Computed values

dicobalt hexacarbonyl tert-butylacetylene adsorbed on Ru(0001), with a full layer of H in fcc hollows, adsorbed as the whole molecule, 0.63 per square nanometre by vdW-DF2 (remark: not checked against measurements) -> adsorption energy (negative if bound) -0.75 eV
gas-phase ion-pair formation e⁻ + Se(OMe) → Se⁻ + OCH3⁺ (rearranged) + e⁻ by B2GP-PLYP-D3(BJ)//ωB97X-D3(BJ) (remark: not checked against measurements) -> thermochemical threshold energy at 0 K 7.61 eV
gas-phase ligand exchange between Nb(CH₃)₃Cl₂ and BH₃ to form NbH(CH₃)₃Cl and BH₂Cl by PBE0-D3(BJ)//ωB97X-D3(BJ) (remark: not checked against measurements) -> reaction enthalpy at 298 K 62.1 kJ/mol
wurtzite-structure GaN with 33.3% of its cation sites occupied by Gd, (0001) film, -1% biaxial strain, one Ga₃₂Gd₁₆N₄₈ SQS by r2SCAN+rVV10 (remark: not checked against measurements) -> longitudinal sound speed along c at open circuit 5.95 km/s
gas-phase dissociation SnH2(vinyl) → SnH2 + C2H3 by r2SCAN-D4//ωB97X-D3(BJ) (remark: not checked against measurements) -> bond dissociation energy at 0 K 2.04 eV
NH₂/NH-terminated β-Si₃N₄(0001) (6.0 NH₂/nm², 6.0 NH/nm²), etch step (*N)2(*NH)Si(CH3) + HF(g) → (*N)2SiF(CH3)···*NH2 (HF adding across the Si-N back bond (to *NH)), 1.50 nm² supercell by HSE06-D3(BJ)//r2SCAN+rVV10 with a CCSD(T) cluster correction (remark: r2SCAN+rVV10 missed its lab check on barriers; a higher saddle may lie on the way) -> activation barrier (from the adsorbed state) 1.60 eV, transition-state energy (relative to the separated reactants) 0.89 eV, reverse barrier 0.24 eV
adlayer of SiF on the Si termination of C54-structured TiSi₂(111), 1.36 nm² surface supercell by rev-vdW-DF2 (remark: not checked against measurements; the surface itself rearranges; at best metastable in rev-vdW-DF2) -> mean formation energy per adsorbate (13.2 per nm², against HF(g), SiH4(g) and H2(g)) -1.08 eV
an adlayer of TiCp on Si-terminated TiSi(210) (axes b < c < a), 1.95 nm² cell by RPBE//rev-vdW-DF2 (remark: not checked against measurements) -> mean formation energy per adsorbate (0.5 per nm², against Ti(s), CH4(g) and H2(g)) 5.50 eV, mean formation energy per adsorbate (1.0 per nm², against Ti(s), CH4(g) and H2(g)) 5.64 eV, mean formation energy per adsorbate (1.5 per nm², against Ti(s), CH4(g) and H2(g)) 5.62 eV, mean formation energy per adsorbate (2.1 per nm², against Ti(s), CH4(g) and H2(g)) 5.73 eV, mean formation energy per adsorbate (2.6 per nm², against Ti(s), CH4(g) and H2(g)) 5.73 eV, mean formation energy per adsorbate (3.1 per nm², against Ti(s), CH4(g) and H2(g)) 5.74 eV